Computed values

When TaTi2AlN4 (P6_3/mmc, hexagonal) is calculated with DFT (PBEsol), the D_calc is 7.95 g/cm³, the energy relative to competing phases is 123 meV/atom and the D(EF) is 0.58 per eV per atom.
When Ga2SiO5 (Pnnm, orthorhombic) is calculated with r2SCAN meta-GGA, the D_calc is 4.42 g/cm³, the energy relative to competing phases is 19 meV/atom and the atomization energy per atom is 5.49 eV/atom.
Experimentally, Ca2Fe2O5 (Pnma) has a density of 4.02 g/cm³ (single crystal, X-ray density, X-ray diffraction). We ran r²SCAN+U on Ca2Fe2O5 (Cmc21) and found that its D_calc is 4.32 g/cm³ and its energy relative to competing phases is 67 meV/atom.
When Ga2Ag3Te5 (C2, monoclinic) is calculated with r2SCAN meta-GGA, the D_calc is 5.95 g/cm³, the energy relative to competing phases is 35 meV/atom, the atomization energy per atom is 2.82 eV/atom and the D(EF) is 0.39 per eV per atom.
We ran r²SCAN+rVV10 on ordered CdTe0.75S0.25 (Pmm2, orthorhombic) and found that its D_calc is 5.62 g/cm³, its energy relative to competing phases is 21 meV/atom and its atomization energy per atom is 2.55 eV/atom.
We ran r2SCAN meta-GGA on ScSbO3 (Pnma) and found that its D_calc is 5.55 g/cm³, its energy relative to competing phases is 154 meV/atom and its atomization energy per atom is 5.50 eV/atom.
When Y3SrSi4 (Pmmn, orthorhombic) is calculated with r2SCAN meta-GGA, the D_calc is 4.20 g/cm³, the energy relative to competing phases is 24 meV/atom, the atomization energy per atom is 4.89 eV/atom and the D(EF) is 0.45 per eV per atom.
We ran r²SCAN+rVV10 on SnGe2S5 (P4_12_12, tetragonal) and found that its D_calc is 3.57 g/cm³, its energy relative to competing phases is 25 meV/atom and its atomization energy per atom is 3.78 eV/atom.
We ran r2SCAN meta-GGA on LiNbO2 (P-6m2) and found that its D_calc is 5.69 g/cm³, its energy relative to competing phases is 29 meV/atom and its atomization energy per atom is 6.00 eV/atom.
We ran r2SCAN meta-GGA on Ag2CdSiS4 (P21) and found that its D_calc is 4.50 g/cm³, its energy relative to competing phases is 7 meV/atom and its atomization energy per atom is 3.48 eV/atom.
When ZnPd5Se (P4/mmm, tetragonal) is calculated with r2SCAN meta-GGA, the D_calc is 10.26 g/cm³, the energy relative to competing phases is -15 meV/atom, the atomization energy per atom is 3.84 eV/atom and the D(EF) is 0.26 per eV per atom.
We ran r2SCAN meta-GGA on PuLuO4 (I4_1/amd, tetragonal) and found that its D_calc is 10.99 g/cm³, its energy relative to competing phases is 21 meV/atom and its atomization energy per atom is 6.61 eV/atom.
We ran r2SCAN meta-GGA on TcW8Si (Pmma, orthorhombic) and found that its D_calc is 17.23 g/cm³, its energy relative to competing phases is 49 meV/atom, its atomization energy per atom is 7.52 eV/atom and its D(EF) is 0.48 per eV per atom.
When Zr2Sc3RbN6 (P-3m1, trigonal) is calculated with r2SCAN meta-GGA, the D_calc is 5.16 g/cm³, the energy relative to competing phases is 9 meV/atom and the atomization energy per atom is 6.24 eV/atom.
In the lab, Ta4Na2O11 (natrotantite, R-3c) shows a density of 7.706 g/cm³ (calculated from X-ray cell). When natrotantite (Ta4Na2O11) (treated as non-magnetic) is calculated with r²SCAN+U, the D_calc is 7.69 g/cm³.
When Zr5Sr2N8 (C2/m, monoclinic) is calculated with r2SCAN meta-GGA, the D_calc is 5.66 g/cm³, the energy relative to competing phases is 44 meV/atom and the atomization energy per atom is 6.35 eV/atom.
We ran r²SCAN+rVV10 on Pt3Ba3Li3Cs (Cmcm, orthorhombic) and found that its D_calc is 5.73 g/cm³, its energy relative to competing phases is 16 meV/atom, its atomization energy per atom is 3.59 eV/atom and its D(EF) is 0.56 per eV per atom.
When GaGeAsO6 (P312, trigonal) is calculated with r²SCAN+rVV10, the D_calc is 6.17 g/cm³, the energy relative to competing phases is 35 meV/atom and the atomization energy per atom is 4.76 eV/atom.
We ran r2SCAN meta-GGA on Cs3GdLu2O6 (P63/mcm) and found that its D_calc is 7.66 g/cm³, its energy relative to competing phases is 5 meV/atom and its atomization energy per atom is 5.49 eV/atom.
We ran r2SCAN meta-GGA on VCu7P4 (P-43m) and found that its D_calc is 6.30 g/cm³, its energy relative to competing phases is 9 meV/atom, its atomization energy per atom is 4.03 eV/atom and its D(EF) is 0.16 per eV per atom.
When BiNi2Mg (Fm-3m, cubic) is calculated with r2SCAN meta-GGA, the D_calc is 9.34 g/cm³, the energy relative to competing phases is 206 meV/atom, the atomization energy per atom is 3.28 eV/atom and the D(EF) is 0.44 per eV per atom.
When BeSiP2 (Cmmm, orthorhombic) is calculated with r2SCAN meta-GGA, the D_calc is 2.35 g/cm³, the energy relative to competing phases is 97 meV/atom and the atomization energy per atom is 4.17 eV/atom.
When Ir2Ta4N (Fd-3m, cubic) is calculated with r2SCAN meta-GGA, the D_calc is 17.74 g/cm³, the energy relative to competing phases is 35 meV/atom, the atomization energy per atom is 8.05 eV/atom and the D(EF) is 0.83 per eV per atom.
We ran r²SCANh on Sn6TiGa16NiO40 (P1, triclinic) and found that its D_calc is 5.76 g/cm³ and its energy relative to competing phases is 102 meV/atom.
When Nb7MnS16 (Pmma, orthorhombic) is calculated with r²SCAN+rVV10, the D_calc is 4.38 g/cm³, the energy relative to competing phases is 50 meV/atom, the atomization energy per atom is 5.32 eV/atom and the D(EF) is 0.43 per eV per atom.
We ran DFT (PBEsol) on NbTlO3 (P4mm, tetragonal) and found that its D_calc is 7.29 g/cm³ and its energy relative to competing phases is 44 meV/atom.
When Na3Lu5Ag2O10 (R-3m) is calculated with r2SCAN meta-GGA, the D_calc is 7.77 g/cm³, the energy relative to competing phases is 8 meV/atom and the atomization energy per atom is 5.74 eV/atom.
When AuTi2C (P6_3/mmc, hexagonal) is calculated with DFT (PBEsol), the D_calc is 9.37 g/cm³, the energy relative to competing phases is 40 meV/atom and the D(EF) is 0.89 per eV per atom.
When Ni3Ta3Cs4As6 (C222, orthorhombic) is calculated with r²SCAN+rVV10, the D_calc is 4.72 g/cm³, the energy relative to competing phases is 119 meV/atom, the atomization energy per atom is 4.28 eV/atom and the D(EF) is 0.25 per eV per atom.
We ran r2SCAN meta-GGA on CdBe8Ni12CsAs4 (Pmmm, orthorhombic) and found that its D_calc is 6.43 g/cm³, its energy relative to competing phases is 68 meV/atom, its atomization energy per atom is 4.19 eV/atom and its D(EF) is 0.43 per eV per atom.
When MoNbAlO6 (Cmmm, orthorhombic) is calculated with r²SCAN+rVV10, the D_calc is 5.49 g/cm³, the energy relative to competing phases is 62 meV/atom and the atomization energy per atom is 6.48 eV/atom.
We ran r²SCAN+rVV10 on RuRhGaCsO6 (C222_1, orthorhombic) and found that its D_calc is 5.14 g/cm³, its energy relative to competing phases is 56 meV/atom and its atomization energy per atom is 4.79 eV/atom.